Calculated properties

Within r2SCAN+rVV10//rev-vdW-DF2, the decomposition of adsorbed RhCl(CO) to adsorbed RhCl and CO over the rhodium (211) surface with 5.6 preadsorbed CO per square nanometer (1.07 nm² cell) (remark: the same calculation in rev-vdW-DF2 missed its lab check on clean surfaces' barriers; an adsorbed state may be short-lived; the saddle has no imaginary mode on a rigid slab; the saddle is mainly another motion than the bond's breaking; the slab's lower magnetic state isn't used) is found to have a forward activation barrier from the adsorbed reactant of 0.10 eV.
Within rev-vdW-DF2, the WBr4–Br bond-breaking step WBr5* → WBr4* + Br* on Si-terminated t-WSi2(112) with 3.2 N(CH3)2 nm⁻² preadsorbed (1.24 nm² cell) (remark: this method missed its lab check on clean surfaces' barriers; the barrier may be too high, as the path starts above the reactants' lowest state; the surface itself rearranges; the layer rearranges into a higher form than its reference, and a lower one may exist) is found to have a forward activation barrier from the adsorbed reactant of 0.61 eV, an apparent activation energy relative to the gas-phase reactant of -1.16 eV and a transition-state destabilization relative to the clean surface, both energies referenced to the gas (positive = less stable) of 2.15 eV.
Within optB88-vdW//rev-vdW-DF2, the reaction Al(CH3CH(CH2)CH3)(hfac)* → Al(hfac)* + CH3CH(CH2)CH3* on Al/Cu-terminated θ-CuAl2(101) (hfac: hexafluoroacetylacetonate) (remark: the same calculation in rev-vdW-DF2 missed its lab check) is found to have a forward activation barrier from the adsorbed reactant of 0.93 eV.
Within optB88-vdW//rev-vdW-DF2, the cleavage of CH3CHC* into CH2CHC* and H* on Al/Cu-terminated η2-CuAl(001) (setting with b shortest and a longest) (remark: the same calculation in rev-vdW-DF2 missed its lab check; the barrier may be too low, as DFT didn't follow the whole path) is found to have a forward activation barrier from the adsorbed reactant of 1.12 eV.
Within optB88-vdW//rev-vdW-DF2, SiH4* → SiH3* + H* on the Si-terminated NiSi2(111) surface with 5.2 CH2CHCH2/nm² preadsorbed (1.15 nm² cell) (remark: the same calculation in rev-vdW-DF2 missed its lab check on clean surfaces' barriers; the surface itself rearranges; the layer has a lower arrangement that the search missed; the search may have missed a lower arrangement of the layer) is found to have a forward activation barrier from the adsorbed reactant of 1.51 eV and a reverse activation energy relative to the separately adsorbed products of 1.97 eV.
Within optB88-vdW//rev-vdW-DF2, the reaction HfCp(NH)Cl2* → HfCp(NH)Cl* + Cl* on Hf/N-terminated HfN(100) (remark: the same calculation in rev-vdW-DF2 missed its lab check) is found to have a forward activation barrier from the adsorbed reactant of 0.07 eV.
Within optB88-vdW//rev-vdW-DF2, the reaction CH3C(CH)N* → CH3CN* + CH* on Ni/Si-terminated NiSi(010) (axes b < a < c) (remark: the same calculation in rev-vdW-DF2 missed its lab check; the barrier may be too low, as DFT didn't follow the whole path) is found to have a forward activation barrier from the adsorbed reactant of 1.30 eV.
the Al(C2H5)3* fragmentation step giving Al(C2H5)2* + C2H5* on a RuAl(110) slab with an Al/Ru mixed termination was studied in r2SCAN+rVV10//rev-vdW-DF2 (remark: the same calculation in rev-vdW-DF2 missed its lab check; the slab's lower magnetic state isn't used), where its forward activation barrier from the adsorbed reactant equals 0.34 eV and its apparent activation energy relative to the gas-phase reactant equals -2.43 eV.
Al(CH3)F2* → AlF2* + CH3* on Pt(111) was studied in RPBE//rev-vdW-DF2 (remark: a bond is so stretched that an adsorbate may be little more than its pieces), where its forward activation barrier from the adsorbed reactant equals 0.04 eV.
Within r2SCAN+rVV10//rev-vdW-DF2, Ir(CH2CHCH2)3* → Ir(CH2CHCH2)2(CH2CCH2)* + H* on Ir(211) precovered with 7.7 NH/nm² (1.82 nm² cell) (remark: the same calculation in rev-vdW-DF2 missed its lab check on clean surfaces' barriers) is found to have a forward activation barrier from the adsorbed reactant of 0.80 eV, an apparent activation energy relative to the gas-phase reactant of -1.80 eV and a transition-state destabilization relative to the clean surface, both energies referenced to the gas (positive = less stable) of 3.33 eV.
the reaction Ru(cymene)(tmm)* → Ru(CH2C(CH)CH2)(cymene)* + H* on Ru(0001) precovered with 1.9 tmm per nm² (1.59 nm² cell, cymene: p-cymene, tmm: trimethylenemethane) was studied in RPBE//rev-vdW-DF2 (remark: the barrier may be too low, as DFT didn't follow the whole path; the reactant is unbound in this method, so this means little), where its forward activation barrier from the adsorbed reactant equals 1.75 eV.
the reaction Ti(N(CH3)2)2Cl2* → Ti(N(CH3)2)Cl2* + N(CH3)2* on Al-terminated Al3Ti(110) precovered with 17.1 H per nm² (1.4 nm² cell) was studied in rev-vdW-DF2 (remark: this method missed its lab check on clean surfaces' barriers; the layer rearranges into a higher form than its reference, and a lower one may exist; the search may have missed a lower arrangement of the layer), where its forward activation barrier from the adsorbed reactant equals 0.58 eV, its apparent activation energy relative to the gas-phase reactant equals -0.75 eV and its transition-state destabilization relative to the clean surface, both energies referenced to the gas (positive = less stable) equals 0.76 eV.